TaNb3Mo(100) surface in P-1, 10.3 Å film | HISS+SOC | calculated energy gap: 0.00 eV
V2Fe(11-20) surface in P-3m1, 8.1 Å film | DFT (LDA) | calculated energy gap: 0.00 eV